DFT results

Within RPBE ΔSCF on r²SCAN+rVV10 geometries, a surface Ru atom (bonded to 9 Ru, and to C of the adsorbate; 1.1 Å below the adsorbate-free surface's top heavy atom) beside reacted Cr(CO)6 (split into C5CrO5 (on Ru) and CO (on Ru)) on O-precovered Ru(0001) (0.25 ML, hcp sites, 2×2) (adsorbed at an areal density of 0.99/nm²) (remark: its lab check passed, but had no case like this; other products may be lower) is found to have a Ru 3d5/2 core-level binding energy relative to EF (calibrated against one experimental peak) of 279.82 eV and a XPS chemical shift of Ru 3d5/2 from the substrate component of -0.18 eV.
Within PBEsol ΔSCF on r²SCAN+rVV10 geometries, a surface Ru atom (bonded to H, 6 Al and 4 Ru; level with the adsorbate-free surface's top heavy atom; one of 2 alike) beside intact adsorbed Zr(NMe2)4 on clean RuAl(110) slab (adsorbed at an areal density of 1.00/nm²) (remark: its lab check passed, but had no case like this; its calibration, in a metal, may not carry over) is found to have a Ru 3d5/2 core-level binding energy relative to EF (calibrated against one experimental peak) of 278.58 eV.